Simulation summary

According to r2SCAN+rVV10, TlSmTe2 (#166) has an energy of formation of -1.3 eV/atom.
According to r²SCAN, LaCu3Ni4O12 (#204) has an energy of formation of -1.3 eV/atom.
According to r²SCAN, Rb4Pb2Zr3O7 (#2) has an energy of formation of -2.5 eV/atom.
According to r²SCAN, YMnPO (#129) has an energy of formation of -2.2 eV/atom.
According to r²SCAN, NaNiMn2O6 (#63) has an energy of formation of -1.8 eV/atom.
At the r2SCAN+rVV10 level, AgCuO2 (#12) shows an energy of formation of -0.5 eV/atom.
At the HSE06+D3 level, platinous iodide (#88) shows an energy of formation of -0.2 eV/atom. As measured, PtI2 (phase not stated) has a formation enthalpy of -17.15 kJ/mol (298 K).
According to r²SCAN, barium fluorotitanate (#132) has an energy of formation of -3.9 eV/atom.
According to GGA-PBE, LaAsTe (#62) has an energy of formation of -1.3 eV/atom.
At the r²SCAN level, ThRhGe (#63) shows an energy of formation of -1.0 eV/atom.
According to r²SCAN, pentalithium aluminate (#121) has an energy of formation of -2.3 eV/atom.
At the r²SCAN level, RbSrBi (Pnma) shows an energy of formation of -0.9 eV/atom.
According to r2SCAN+D4, LaAlGeI2 (#160) has an energy of formation of -1.0 eV/atom.
According to r²SCAN, LuPd2Bi (#225) has an energy of formation of -0.7 eV/atom.
According to r²SCAN, CoMnS2 (#166) has an energy of formation of -0.7 eV/atom.
At the HSE06 level, NaAgWO4 (#91) shows an energy of formation of -1.7 eV/atom.
At the r²SCAN level, ThZr2S4 (#10) shows an energy of formation of -1.9 eV/atom.
According to r2SCAN+rVV10, tripotassium tetrathiovanadate (#36) has an energy of formation of -1.4 eV/atom.
According to r²SCAN, NaAcO2 (#62) has an energy of formation of -2.8 eV/atom.
According to r2SCAN+rVV10, (C2H3N)2(Br2) (#12) has an energy of formation of 0.0 eV/atom.
At the r2SCAN+D4 level, lanthanum hydroxide oxide (#186) shows an energy of formation of -2.7 eV/atom.
At the r²SCAN level, NbMn (#221) shows an energy of formation of 0.0 eV/atom.
According to r²SCAN, Mn2TiGa (#225) has an energy of formation of -0.3 eV/atom.
According to GGA-PBE, manganochromite (manganese(II) chromite) has an energy of formation of -1.8 eV/atom.